First-principles data

| Compound | Symmetry | Functional | E_f [eV atom⁻¹] | expt. |
|---|---|---|---|---|
| CuFeS2 | I-42d | r2SCAN+rVV10 | -0.5 | formation enthalpy -190.4 kJ/mol (tetragonal, 298 K) |
| monoclinic ordered InI0.5Br0.5 | C2/m | DFT (r2SCAN) | -0.7 | - |
| MoZn7 | Fm-3m | DFT-PBEsol | 0.0 | - |
| cubic PtGeS | P213 | hybrid DFT (HSE06) | -0.7 | - |
| Ra2BiTaO6 | I4/m | DFT (r2SCAN) | -2.7 | - |
| rhombohedral WNbNaO6 | R3 | DFT (r2SCAN) | -2.5 | - |
| RbTl2BSe3 | P-1 | r2SCAN+rVV10 | -0.6 | - |
| cubic FeVSb | - | DFT (r2SCAN) | -0.1 | - |
| orthorhombic NbNa3Se4 | Pmn21 | r2SCAN+rVV10 | -1.1 | - |
| rhombohedral ordered MnSe0.8S0.2 | R-3m | r2SCAN+rVV10 | -0.9 | - |
| orthorhombic PtNiLa2 | Amm2 | DFT (r2SCAN) | -0.8 | - |
| monoclinic Li11Si6As5Te22 | C2 | r2SCAN+rVV10 | -0.4 | - |
| hexagonal PtMg2Si | P63/mmc | DFT (r2SCAN) | -0.7 | - |
| cubic Ag2MgLa | Fm-3m | DFT (r2SCAN) | -0.3 | - |
| monoclinic TaCoO4 | P2/c | DFT (r2SCAN) | -2.3 | - |
| half-Heusler BiCuMg | - | DFT (r2SCAN) | -0.2 | - |
| hexagonal SnGaNa | P-6m2 | DFT (r2SCAN) | -0.2 | - |
| Bi2Te3 | C2/m | r2SCAN+D4 | -0.2 | Bi2Te3 (R-3m): formation enthalpy -77.4 kJ/mol (298 K) |
| cubic K3Sb | Fm-3m | r2SCAN+rVV10 | -0.5 | K3Sb (phase not stated): formation enthalpy -188.4 kJ/mol, or -0.4882 eV/atom |
| orthorhombic SiTeO4 | Pnma | hybrid DFT (HSE06) | -1.9 | - |
| SrTa2S4 | Imm2 | DFT (r2SCAN) | -1.6 | - |
| trigonal GaMgLi | P-3m1 | DFT (r2SCAN) | -0.1 | - |
| Lu2IrSiTe | R3m | DFT (r2SCAN) | -1.3 | - |
| rhombohedral HfPbO3 | R3m | DFT (r2SCAN) | -2.8 | - |
| trigonal Al6Cu5Ni | P-3m1 | DFT (r2SCAN) | -0.3 | - |
| CaCN2 | I4/mcm | DFT (r2SCAN) | -0.9 | CaCN2 (R-3m): formation enthalpy -83.8 kcal/mol (298 K) |
| monoclinic NbS2Cl2 | C2/m | DFT (r2SCAN) | -1.2 | - |
| monoclinic YSrBaH7 | Cm | r2SCAN+rVV10 | -0.7 | - |
| Lu2PdPt | Fm-3m | DFT (r2SCAN) | -1.2 | - |
| CsRbH2Br4 | C2/m | r2SCAN+rVV10 | -1.1 | - |
| triclinic TaLiNF3 | P1 | r2SCAN+D4 | -2.7 | - |
| monoclinic Hg2Ge2O5 | C2 | hybrid DFT (HSE06) | -1.2 | - |